First-principles data

When the manganese iron silicide Mn₂FeSi₃ [Cmmm, orthorhombic] is calculated with DFT-HSE06, the net spin moment is 1.1 μB per atom. We ran PBEsol+SOC on intermetallic Mn₂SnNi₉ [P-3m1, trigonal] and found that its net spin moment is 0.8 μB per atom. We ran BEEF-vdW on the strontium aluminum iron oxide Sr₆AlFeO₂ [Fm-3m, cubic] (-1.5% strain along [111], no Poisson relaxation) and found that its net spin moment is 0.1 μB per atom. We ran HSEsol on Co2Si [Fm-3m] (remark: doubtful) and found that its net spin moment is 0.4 μB per atom. When the silver manganese indium telluride AgMn₂InTe₄ [I-42m, tetragonal] (biaxially strained by -0.75% in the (001) plane) is calculated with mBJ, the net spin moment is 0.0 μB per atom. We ran PBEsol+SOC on intermetallic Co₃Ni [P-6m2, hexagonal] and found that its net spin moment is 1.4 μB per atom. We ran DFT-r2SCAN on WV₃S₆Te₂ [P3m1, trigonal] and found that its net spin moment is 0.2 μB per atom. When MnGaP₂O₈ [C2, monoclinic] is calculated with BEEF-vdW, the net spin moment is 0.3 μB per atom. When CaFe2Si2 [I4/mmm] (+1% uniaxial strain along [100]) is calculated with DFT (LDA), the net spin moment is 0.5 μB per atom. When MnNb2O6 [C2/m] is calculated with AM05+U, the net spin moment is 0.6 μB per atom. When Ni3In [Pm-3m] is calculated with PBEsol+SOC, the net spin moment is 0.2 μB per atom. We ran MVS on Ni5Ag3 [Cmmm] and found that its net spin moment is 0.4 μB per atom. When intermetallic TaCuCo₄ [F-43m, cubic] is calculated with DFT (LDA), the net spin moment is 0.4 μB per atom. When the lithium strontium copper fluoride LiSrCuF₆ [P312, trigonal] (uniaxial [1-100] strain of +2.25%) is calculated with DFT-HSE06, the net spin moment is 0.2 μB per atom. We ran DFT (LDA) on MnNi7 [Fm-3m] (-0.75% biaxial strain in the (001) plane) and found that its net spin moment is 0.9 μB per atom. When the sodium aluminum vanadium oxide NaAlVO₄ [I-4, tetragonal] is calculated with OFR2, the net spin moment is 0.1 μB per atom.